r2SCAN run on LiPN2 (110) surface [#122], 9.7 Å slab (remark: doubtful: it includes the strain energy of another functional's geometry) finished: E_surf = 2.07 J/m2
HSE06@PBE run on Sn2GeSe6 [#162] finished: calculated smallest valence-to-conduction band gap at the same k-point = 0.962 eV
PBE+D3(BJ) run on 4H-gallium(II) selenide, two-dimensional structure, 3-layer slab finished: average nearest-neighbor distance = 2.461 angstrom, z_max − z_min of the atomic positions = 20.73 angstrom, mean interlayer distance = 7.958 angstrom
PW91 run on gamma-cuprous bromide (110) surface [#216], 7.9 Å slab (remark: doubtful: the cells may differ in a second way, such as a distortion that only some of them made, so their differences needn't come from the stated change) finished: electron affinity (EA) = 3.78 eV
LDA run on TiSSe [#164], neutral Se(S), 24-atom supercell, referenced to the pure elements (remark: doubtful: it includes the strain energy of another functional's geometry) finished: E_f = 0.56 eV
PBE run on titanium monosilicide (TiSi) [#65], (010) surface, 8.4 Å slab finished: E_surf = 1.18 J/m2
PBE run on MgHgO2 (11-20) surface [#156], 10.1 Å slab finished: electron affinity (EA) = 5.33 eV
LDA run on GeBi2Te4 [R-3m] finished: formation energy from the elements = -0.19 eV atom⁻¹; vs measured: formation enthalpy -114 kJ/mol